Computed values

FO2ScSn (P4mm)
functional: r²SCAN
occupation n_2p per O atom: 5.0
DOS-weighted average of E − E_VBM over occupied O 2p states: -3.24 eV
occupation n_2p per F atom: 5.6
DOS-weighted average of E − E_VBM over occupied F 2p states: -4.80 eV

GaNaS2 (I-42d)
functional: r²SCAN
occupation n_4s per Ga atom: 0.9
DOS-weighted average of E − E_VBM over occupied Ga 4s states: -7.22 eV
occupation n_4p per Ga atom: 1.7
occupation n_3p per S atom: 4.8
DOS-weighted average of E − E_VBM over occupied S 3p states: -1.71 eV